YCuS2 (space group P3m1), (11-20) surface, 7.7 Å film by MS1 (remark: doubtful: it includes the strain energy of another functional's geometry) -> surface energy 0.63 J m⁻²
Li2RaGeSe4 (space group I-42m, tetragonal) by PET-MAD-S 1.6 (machine-learned potential) -> elastic stiffness constant C44 17.08 GPa, polycrystalline Poisson's ratio ν (Hill average) 0.328, longitudinal wave velocity of the polycrystalline aggregate 3.569 km s⁻¹, polycrystalline transverse sound velocity 1.804 km s⁻¹, Debye temperature from elastic constants 199.7 K
CaNi2Ga2 (space group I4/mmm), neutral Ca vacancy, 25-atom cell by BEEF-vdW -> density of states N(E) averaged over approximately EF ± 0.4 eV 0.598 states/eV per atom
ordered GaSe0.5S0.5 (space group R3m, rhombohedral), two-dimensional crystal, thickness 1 layer by r²SCAN+D3(BJ) (remark: doubtful) -> ionization potential 6.16 eV
Ag2HgGeS2Te2 (space group C2, monoclinic) by MACE-MPA-0 (machine-learned potential) -> bulk elastic modulus 37 GPa
Co3Al4 (space group R-3m) by DFT-PBEsol -> minimum optical phonon frequency ω_min at the Γ point (imaginary modes negative) 143.9 cm⁻¹
(1 0 1) Cs2SeF4Cl2 surface (space group I4/m, tetragonal), slab thickness = 17.4 Å by MGGAC -> electron affinity (EA) 3.01 eV
scheelite-type cesium pertechnetate (space group I41/a, tetragonal) by DFT-r2SCAN -> volume 21.2 Å³ per atom